Calculated properties

| crystal | symmetry | expt. | method | E_f [eV atom⁻¹] |
|---|---|---|---|---|
| NaNiMnO4 | P-1 | - | r²SCAN+rVV10 | -1.77 |
| CsLiHg2Br6 | I4/mcm | - | r²SCAN+rVV10 | -1.04 |
| Li2HgSn | F-43m | - | r2SCAN | -0.35 |
| antiperovskite Co3InN | - | - | r2SCAN | 0.00 |
| cobalt monochloride (CoCl) | Fm-3m | - | r²SCAN+rVV10 | -0.32 |
| RbKO | P4/nmm | - | r²SCAN+rVV10 | -1.15 |
| sodium hexachloroniobate (NaNbCl6) | R3 | - | r²SCAN+rVV10 | -1.71 |
| TlSe-type thallium indium disulfide | - | - | r²SCANh | -0.70 |
| LiCuS | P4/nmm | - | r2SCAN | -0.81 |
| GeSbAs2Te | P1 | - | vdW-DF3-opt2 | 0.00 |
| K2C2O5 | C2 | - | r²SCANh | -1.75 |
| zinc-blende silver fluoride | - | AgF (rock salt (B1), Fm-3m): formation enthalpy = -204.6 kJ/mol (298.15 K) | r2SCAN | -1.00 |